## bare Cu(111) surface, reaction [C6H6N]* + SiH2(NEt2)2 → NEt2* + [C6H6N]SiH2(NEt2) (SiH2(NEt2)2 = bis(diethylamino)silane) at a full inhibitor layer of aniline (bound by aniline → C6H6N* + ½ H2; 5.4 per nm²), 1.48 nm² cell
r²SCAN+rVV10 results
remark: a surface atom is drawn up, over an unknown barrier; an unconfirmed saddle
QTAIM charge of the reacting Cu atom at the transition state: 0.67 e
QTAIM charge of the reacting Si atom at the transition state: 2.96 e

## TiN (100), bare, inhibitor layer of pinacolborane (bound by HBpin → HBpin*), 1.78 nm² cell, 0.6 molecules per nm²
r²SCAN+rVV10 results
remark: its electronic state is in doubt
fraction of surface area covered by the molecules' vdW spheres: 0.22
largest gap diameter: 11.0 Å
average height of each molecule's highest atom above the surface: 5.3 Å

## bare Ru(0001) surface, reaction C7H18NSi* → CH2* + C6H16NSi* at a full inhibitor layer of (diethylamino)trimethylsilane (bound by SiMe3(NEt2) → SiC7H18N* + ½ H2; 1.9 per nm²), 1.57 nm² cell
transition-state theory on r²SCAN+rVV10 results
remark: this method missed its lab check on layers' densities and losses; the products may lie far above their lowest places; with estimated vibrations
decadic logarithm of the reverse reaction rate constant, k in s⁻¹, at 250 °C: 8.4

## amorphous HfO2 with 6.7 OH per nm², carrying the product of Ru(dmbd)(CO)3 → Ru(dmbd)(CO)2* + CO, reaction Ru(dmbd)(CO)2* + H2 → Ru(dmbd)(CO)2(H2) (which leaves the surface), 1.19 nm² cell, gas at 10 Pa
transition-state theory on r²SCAN+rVV10 results
remark: not checked against measurements; one patch of a glass that a learned potential made; the precursor's own reaction is doubtful
Arrhenius activation energy E_a with the adsorbed state as initial state, T = 250 °C: 0.76 eV
log10(A / s⁻¹) for the reaction from the adsorbed state at 250 °C: 12.8
decadic logarithm of the rate coefficient in s⁻¹ for reaction out of the adsorbed state at 250 °C: 5.5
decadic logarithm of the reverse reaction rate constant, k in s⁻¹, at 250 °C: 8.4
Arrhenius desorption energy E_des of the gaseous product, T = 250 °C: 0.75 eV
log10 of the product desorption prefactor in s⁻¹ (250 °C): 17.8

## bare W(110) surface, reaction [C7H5O2]* + Hf(NMe2)4 → NMe2* + [C7H5O2]Hf(NMe2)3* (Hf(NMe2)4 = tetrakis(dimethylamido)hafnium) at a full inhibitor layer of benzoic acid (bound by PhCOOH → C7H5O2* + ½ H2; 2.0 per nm²), 1.48 nm² cell
r²SCAN+rVV10 results
QTAIM charge of the reacting W atom at the transition state: 0.29 e
QTAIM charge of the reacting O atom at the transition state: -1.30 e
QTAIM charge of the reacting Hf atom at the transition state: 2.46 e
QTAIM charge of the reacting N atom at the transition state: -1.16 e

## amorphous SiO2 surface bearing 4.1 OH groups per nm², reaction O-[C5H10F3Si]* + MoO2Cl2 → O-MoOCl2(O[C5H10F3Si])* at a full inhibitor layer of (dimethylamino)dimethyl(3,3,3-trifluoropropyl)silane (bound by SiMe2(C2H4CF3)(NMe2) + H* → SiC5H10F3* + C2H7N; 2.1 per nm²), 1.45 nm² cell
r²SCAN+rVV10 results
remark: not checked against measurements; an unconfirmed saddle; one patch of a glass that a learned potential made; the slab has a lower form
E_TS − E(separated reactants): 1.29 eV
barrier height measured from the adsorbed state: 1.84 eV

## amorphous Al2O3 surface bearing 7.2 OH groups per nm², reaction O-H* + MoO2Cl2 → O-MoO2Cl* + HCl at a full inhibitor layer of octylphosphonic acid (bound by OctPO3H2 → OctPO3H2*; 4.5 per nm²), less one molecule per cell,, 1.11 nm² cell
r²SCAN+rVV10 results
remark: not checked against measurements; from a constrained structure, not a true saddle; one patch of a glass that a learned potential made; the reference layer relaxed to a lower form; the slab has a lower form; the top may be a constrained point on the way into the layer
E_TS − E(separated reactants): 0.20 eV

## β-Si3N4(0001) with 6.0 OH and 6.0 NH per nm², carrying the product of O-H* + Mo(NtBu)2(NMe2)2 → O-Mo(NtBu)2(NMe2)* + HNMe2, reaction Mo(NtBu)2(NMe2)* + H2 → MoH(NtBu)2* + HNMe2, 1.50 nm² cell
r²SCAN+rVV10 results
remark: the precursor's own reaction is doubtful; the reference surface relaxed to a lower form; the slab has a lower form
d_TS(H–N) of the bond formed in the reaction: 1.42 Å
d_TS(Mo–H) of the bond formed in the reaction: 1.89 Å
H-H distance at the transition state, for a bond that the reaction breaks: 0.98 Å
Mo–N separation at the saddle point for the bond that breaks: 2.12 Å
lower bound on the imaginary frequency along the reaction coordinate at the transition state: 1199 cm^-1
zero-point vibrational energy (ZPVE) correction to the transition-state energy vs separated reactants: 0.12 eV